With HISS, we obtain for cubic Cr1 Mn1 Nb2 in Fm-3m a density of electronic states g(E) within roughly 0.2 eV on either side of the Fermi level of 0.488 states/eV per atom and an average Fermi velocity of 5.983 10⁵ m/s.